- trigonal ZrZn2N2 in #164, at the lattice parameters of Mg2ZrN2: WC N(E) within ~0.2 eV of EF 0.108 states/eV per atom
- trigonal Ni2LaMgP2 in #164, (11-20) in-plane biaxial strain of -0.5%: MACE-MPA-0 (machine-learned potential) cell volume per atom 16.4 A^3/atom
- orthorhombic MgRb2CsBr5 in #71: PBEsol bulk modulus B 16 GPa
- Ba2IrO4 in I4/mmm: PET-OMat-S (machine-learned potential) wavenumber of the lowest-lying optical phonon at the Brillouin zone centre (negative if imaginary) 92.54 cm^-1
- tetragonal Cu2ScLaO2Te2 in #99: PBEsol ρ 6.876 g cm⁻³, mean NN distance 2.405 Å, lattice parameter a 3.945 Å, unit-cell edge length c 9.280 Å, average nearest-neighbor distance at the 4-coordinate Sc site 2.138 Å
- YTiAl in P4/nmm: MACE-MPA-0 (machine-learned potential) Hill shear modulus 24.22 GPa, Hill-averaged Young's modulus 64.53 GPa, elastic modulus C11 76.87 GPa, elastic modulus C12 66.97 GPa, elastic modulus C13 47.89 GPa, elastic modulus C33 97.49 GPa
- Au2Ag2Al in I4/mmm: LDA (VWN) calculated VBM–CBM gap 0.00 eV
- orthorhombic Fe4Ca2B4ON in #65: optB88-vdW calculated VBM–CBM gap 0.00 eV
- monoclinic GeSiS2Se2 in #5: SCAN+rVV10 heat of formation -0.50 eV atom⁻¹
- orthorhombic NiMg2N2 in #69: LDA calculated VBM–CBM gap 0.00 eV
- hexagonal TeAsBr in #186, at the lattice parameters of TeAsCl: DD-r2SCANH calculated Eg (direct) 1.326 eV
- RuCu8 in I4/mmm: LDA calculated VBM–CBM gap 0.00 eV
- tetragonal Ru6MoTi in #123: PBEsol elastic modulus C33 424.5 GPa, elastic modulus C44 183.6 GPa, Hill-averaged Poisson ratio 0.291, polycrystalline longitudinal sound velocity 6.602 km/s, polycrystalline transverse sound velocity 3.586 km/s, Debye temperature ΘD from the average sound velocity 496.5 K
- orthorhombic OsNb11 in #71, at 3 GPa: optPBE-vdW cell volume per atom 17.5 A^3/atom
- CoNiGeSi in Pmn21, on the lattice of IrNiGeSi: HSE06 (remark: doubtful) N(E) within ~0.2 eV of EF 0.138 states/eV per atom
- rhombohedral SrTeSO6 in #146: r2SCAN+D3(BJ) (remark: doubtful) harmonic mean of the directional hole effective masses 3.868 m₀
- cubic perovskite AlYO3 in #221: PBEsol heat of formation -3.30 eV atom⁻¹ [experiment: AlYO3 (perovskite, Pnma): formation enthalpy -1813.4 kJ/mol (298 K)]
- trigonal GaHgI in #156: rev-vdW-DF2 cell volume per atom 32.8 A^3/atom
- trigonal AlIn2N3 in #156: revM11 calculated Eg (direct) 6.781 eV
- rutile VO2: PBEsol N(E) within ~0.2 eV of EF 0.502 states/eV per atom, spin polarization P close to the Fermi level 81.86 %, maximum spin magnetic moment on a single atom 0.860 Bohr magnetons
- tetragonal AgNiTi in #107: HSE06 elastic modulus C13 102.5 GPa, elastic modulus C33 196.3 GPa, elastic modulus C44 74.32 GPa, Hill-averaged Poisson ratio 0.317
- tetragonal Al2GaBN4 in #82, at 2 GPa: PBEsol (remark: without LO-TO splitting) highest-frequency Γ mode without LO–TO splitting 795 cm^-1
- monoclinic HfBaS3 in #12: WC (remark: doubtful: it includes the strain energy of another functional's geometry) heat of formation -1.87 eV atom⁻¹
- cubic Zn4RhSc in #216, uniaxial strain ∥ [001]: +2.4%: PBEsol (remark: doubtful) total (electronic + ionic) dielectric constant 61.6
- RuCu in P4/nmm: PBEsol intrinsic resistivity at 300 K 9.4 μΩ cm
- chalcopyrite TlAgSe2: r2SCAN heat of formation -0.25 eV atom⁻¹
- trigonal KFr2I3 in #164: r2SCAN cell volume per atom 56.0 A^3/atom
- cubic TaKO3 in #221, uniaxial strain ∥ [111]: +2%: PET-OMAD-S (machine-learned potential) (remark: without LO-TO splitting) highest-frequency Γ mode without LO–TO splitting 529 cm^-1 [experiment: unstrained TaKO3 (cubic perovskite, Pm-3m): highest zone-centre phonon 838 cm⁻¹ (232 K, infrared reflectance)]
- Y5RuAl4 in P4/mmm, on the lattice of Sc5RuAl4: HSE06 calculated VBM–CBM gap 0.00 eV
- MgPb5 in P-62m: TM cell volume per atom 28.5 A^3/atom
- Ta2Co3Cu in R-3m: HSE12 calculated VBM–CBM gap 0.00 eV
- cubic TlAlSc2 in #225: r2SCAN N(E) within ~0.2 eV of EF 0.596 states/eV per atom, average Fermi velocity 3.083 10⁵ m/s